Computed values

crystal, symmetry, system, method, remark, result
orthorhombic ZnTbCsSe3, "Cmcm, no. 63", "nitrogen-for-selenium substitution, 4c (0, 0.95, 0.25)", r²SCAN+rVV10 with HSE06 band edges, further charges may be stable, number of unpaired electrons per defect of charge 0 1; number of unpaired electrons per defect of charge -1 0.00
monoclinic AgNiCa3(001) surface, "P2_1/m, no. 11", "outermost layer Ca, subsurface Ag", r2SCAN meta-GGA, -, tensile surface stress τ averaged over in-plane directions 0.6 N/m
orthorhombic ordered Mg0.5Cd0.5Te, "Pmc2_1, no. 26", native tellurium interstitial, r²SCAN+rVV10 with HSE06 band edges, further charges may be stable, ε(2+/+) − E_v 0.17 eV; E_c − ε(2+/+) 2.25 eV; ε(+/0) − E_v 0.48 eV; E_c − ε(+/0) 1.93 eV; ε(0/2-) − E_v 2.27 eV; E_c − ε(0/2-) 0.14 eV
monoclinic Ga2Ag2Se3S(001) surface, "C2, no. 5", "outermost layer Se, subsurface Ga, from the bulk band edges", r2SCAN meta-GGA, -, electron affinity (EA) 4.75 eV
orthorhombic Ga3ZnTi4(001) surface, "Fmmm, no. 69", "outermost layer 2 Ti, subsurface 2 Ga", r2SCAN meta-GGA, -, work function 3.36 eV
GaP1−xAsx (x = 0.255), "F-43m, no. 216", random-alloy phase, r2SCAN meta-GGA, -, average nearest-neighbor distance d(Ga–P) 2.37 angstrom; average nearest-neighbor distance d(Ga–As) 2.43 angstrom
brownmillerite-type FeMnCa2O5(001) surface, -, "outermost layer 2 O, subsurface O, from the bulk band edges", HSE06 hybrid DFT, -, electron affinity (EA) 3.62 eV
orthorhombic Pd3Se(001) surface, "Cmcm, no. 63", "outermost layer half a plane of Pd, subsurface Pd2Se", r2SCAN meta-GGA, -, work function 4.72 eV
orthorhombic BaBiO4B(101) surface, "Pnma, no. 62", "outermost layer 2 O, subsurface O, from the bulk band edges", r2SCAN meta-GGA, -, valence band maximum below the vacuum level 5.99 eV
zircon-type HfSiO4, -, hydrogen–vacancy complex (H_i–V_Hf), r2SCAN meta-GGA, -, ε(-/3-) − E_v 0.97 eV
tetragonal ordered Hg0.5Zn0.5Te, "P-4m2, no. 115", "native tellurium interstitial, defect formation energy minimized over growth conditions", r²SCAN+rVV10 with HSE06 band edges, -, defect formation energy with E_F halfway between the VBM and CBM 1.85 eV
cristobalite-like GeSe2, "I-42d, no. 122", antisite germanium on the selenium sublattice, r²SCAN+rVV10 with HSE06 band edges, further charges may be stable, free-to-bound emission linewidth at 300 K (electron capture in charge state +2) 0.39 eV